First-principles data

We ran DFT-PBE on rhombohedral germanium carbide (R-3m) and found that its elastic tensor component C13 is 29.07 GPa, its elastic tensor component C33 is 390.8 GPa and its elastic tensor component C44 is 94.93 GPa.

When tetragonal ordered Sc0.5In0.5N (P4/mmm) is calculated with DFT (LDA), the elastic tensor component C13 is 136.3 GPa, the elastic tensor component C33 is 339.3 GPa and the elastic tensor component C44 is 134.6 GPa.